Calculated properties

DFT-HSE06 run on ferroelectric orthorhombic hafnium oxide, oxygen divacancy (V_O–V_O), charge -1, spin 1/2, on the O site with 4 Hf at a mean 2.18 Å and the O site with 4 Hf at a mean 2.18 Å, about C1 symmetry, nucleus: Hf with 6 O at 2.04 to 2.23 Å, 3.84 Å from the atom with the most spin (remark: this charge is never the stable one; the electron may be partly the host's own) finished: Voronoi atomic spin population ρ = 0.122 electrons, s-projected spin magnetization within the atom's PAW sphere = 0.002 electrons, site-projected net spin of p character (PAW sphere) = 0.003 electrons, atomic d spin population ρ_d (PAW sphere) = 0.066 electrons
ωB97M-V//ωB97X-D3(BJ) run on gaseous CdCl2, name: cadmium dichloride finished: Cl 3p contribution to the orbital from which the electron is removed in vertical ionisation = 97 %, root-mean-square orbital radius r_rms of the electron removed by vertical ionization = 2.5 Å
r2SCAN+rVV10 run on w-GaN:Sc with Sc at 8.33% of cation sites, (0001) film at +2% biaxial strain, one quasi-random Ga44Sc4N48 cell finished: Bader charge of Ga (average) = 1.65 e, Bader charge of Sc (average) = 1.91 e, Bader charge of N (average) = -1.67 e
DFT-r2SCAN run on bixbyite indium oxide, hydrogen–vacancy defect pair (Hᵢ–V_O), net spin 0 μB at charge +3 and 1 μB at charge +2 (remark: one charge is never the lowest (negative U); the pair isn't bound at some charges; such energies were too low in their lab check) finished: vertical absorption energy for exciting an electron from the defect at charge +2 to the conduction band = 0.65 eV
LDA on r2SCAN+rVV10 geometries run on (001) slab in vacuum with 6 cation layers cleaved from bulk θ-Al₂O₃ (space group C2/m), indexed on a 11.8 × 2.9 × 5.6 Å cell, 2×1 cell, with 1 × (O added as a peroxide) on each face per 34 Å² cell (remark: not checked against measurements) finished: γ_surf (mean of both faces, relative to the crystal and free O2 at 0 K) = 1.68 J m-2, ΔE vs. bulk α phase (R3̄c) + free O₂ at 0 K = 426.9 meV per cation, energy of the crystal that it was cut from relative to the bulk α (corundum, R-3c) phase = 127.8 meV per cation, E_ads per O bound as peroxide (vs. bare film + O₂, negative if favorable) = -2.043 eV, vacuum-level difference ΔE_vac between the two sides (absolute value) = 0.00 eV
r2SCAN + T-matrix and Boltzmann transport run on silicon-I, substitutional chlorine impurity, charge +1, no free-carrier scattering, 1e20 defects/cm³ (remark: this method missed its lab check on dopants that give free carriers; rough, as its electronic state depends on the k-points; rough, as an atom is too loosely held to be harmonic; its structure depends on the supercell's size) finished: κ_L (300 K, defect mass perturbation only) = 159 W m⁻¹ K⁻¹, LTC at room temperature with the defect modelled solely by changes in interatomic force constants = 59.6 W m⁻¹ K⁻¹
DFT-PBEsol run on Cl at the Σ5 (001) twist grain boundary in fcc Rh, 1.38 solute atoms per nm² (remark: the same calculation in r2SCAN missed its lab check) finished: solute segregation energy from its most stable site in bulk Rh to the most favourable segregation site (negative for exothermic segregation) = -1.49 eV
LC-ωPBE-D3(BJ)/SMD//B3LYP-D4 run on the aqueous cleavage of the Sn-O bond of Sn(OH)3-OSi(OH)3 (a cluster model of a silicate of Sn) by water, 3 further explicit waters, in pure water, hydrolysis (remark: this method missed its lab check; includes the metal's uptake of water; the metal may hold too few waters; forms with a further bridge, which can be much lower, were left out) finished: Gibbs energy change ΔG for forming the prereaction complex from the separated reactants at 25 °C = -40.4 kJ/mol, relative free energy of the product complex (PC) at 25 °C, with the sum of the isolated reactants set to zero = -15.8 kJ/mol
LDA on r2SCAN+rVV10 geometries run on a shorted capacitor of polar (Pca21) Hf0.5Zr0.5O2 (111) between Rh(111) electrodes, 6 cation planes thick, ordered alloy, fcc Rh strained to fit the film, abrupt single-domain model, polarization counted from cubic fluorite, polarized from bottom to top, with one O vacancy just under cation plane 3 from the bottom (by its place in the cubic fluorite), on a site that is fourfold in the bulk, one per 45 Å², neutral cell (remark: not checked against measurements) finished: uncorrected energy cost of creating a vacancy, taking O₂ at 0 K as the reference state = 6.49 eV
RPBE-D3//r2SCAN+rVV10 run on O₂ on α-cristobalite SiO₂(101) with 2.4 trimethylsiloxy and 2.4 OH groups per nm², coverage 0.61 per nm², intact (remark: not checked against measurements; one of several forms of this termination; at best metastable, as a reacted form is lower in r2SCAN+rVV10) finished: electronic adsorption energy ΔE_ads, exothermic negative = -0.15 eV
HSE06 on r2SCAN geometries run on amorphous oxide with a metal composition of In:Ga:Zn = 1:1:4, Ga atom (neighbours O at 1.82, 1.83 and 1.85 Å; H at 1.68 Å; nearest metal Zn at 2.91 Å; 1.68 Å from the defect) at an O vacancy holding one H (charge +1; as H on metal; the missing O was bonded to 1 Ga and 2 Zn; nearest metals Ga at 1.7 Å, Zn at 1.9 Å, Zn at 2.9 Å, Ga at 3.4 Å and Zn at 3.4 Å) (remark: such values missed their lab check; a learned potential made the glass; the sign means little, as η is near 1) finished: ⁷¹Ga NMR quadrupolar coupling parameter C_Q = 10.6 MHz, EFG asymmetry parameter η = 0.90
ωB97M-V//ωB97X-D3(BJ) run on gas-phase dissociative ionization e⁻ + SiPhF3 → SiPhF2⁺ + F + 2 e⁻ (remark: not checked against measurements) finished: thermodynamic threshold (T = 0 K) = 13.99 eV